Calculated properties

- orthorhombic AuCdCsS₂ [Cmme, No. 67]: HSEsol formation energy -0.8 eV/atom